* Bi3SbTe6 (R-3m), W in an interstitial position (W_i), alloy with an ordered atomic arrangement: r2SCAN+rVV10 net atomic charge of W from Bader analysis, defect charge state +3 0.88 e, net atomic charge of W from Bader analysis, defect charge state +2 0.77 e